{"formula": "amorphous mixed oxide of indium, gallium and zinc in the atomic proportions 1:3:2", "case": "In atom (with a share of the trapped electrons; neighbours O at 2.10, 2.22, 2.30 and 2.49 Å; nearest metal Ga at 2.65 Å; 3.44 Å from the defect) at interstitial H (charge -1; as a hydroxyl; nearest metals Ga at 2.4 Å, Zn at 2.5 Å, Zn at 2.5 Å, Zn at 2.7 Å and Ga at 2.7 Å)", "xc": "HSE06 on r²SCAN geometries", "remark": "such values missed their lab check, which had only other elements; a learned potential made the glass; metals trap two of the electrons, and in HSE06 such forms are almost never as stable as charge +1; includes a lasting rearrangement of the glass; the sign means little, as η is near 1", "nuclear quadrupole interaction constant C_Q(¹¹⁵In) [MHz]": -499, "quadrupole asymmetry parameter η": 0.90}
{"formula": "gas-phase negative ion formation via e⁻ + SiFCl → SiCl + F⁻", "xc": "PBE0-D3(BJ)//ωB97X-D3(BJ)", "remark": "not checked against measurements", "thermodynamic energy threshold E_thr at 0 K [eV]": 2.91}